Simulation summary

Compound & Symmetry & Theory & Result \\
\hline
CuGaS$_{2}$ grown at 850 °C (anion share 1, Cu share 1) with Mg at a doping level of 10^15 cm⁻³ & - & VASP (PBEsol with hybrid band edges) & log10 of the hole concentration in cm⁻³ 17.53; log10 of the compensating charge density in e/cm³ 19.27; dopant chemical potential relative to saturation -1.21 eV \\
Au$_{2}$Al & Fm$\bar{3}$m & r2SCAN+rVV10 & average volume per atom 18.1 Å³ per atom \\